Calculated properties

Crystal, Symmetry, Case, Functional, Average DOS within approximately ±0.4 eV of the Fermi level [states/eV per atom]
TiSnTaSe6, P3m1, "I substituting for Se (site 6 of 6), 1 in 24", r2SCAN+D3(BJ), 0.299
Pt5CdP, P4/mmm, -, optB88-vdW, 0.444
Ta6NbMo, Cmmm, "neutral interstitial carbon (C(i)), supercell size: 32 atoms", rev-vdW-DF2, 1.082
Ru2B3, P6_3/mmc, "gallium dopant on a boron site (Ga(B)) (3-fold site), 2.38% Ga-doped", PBEsol, 0.209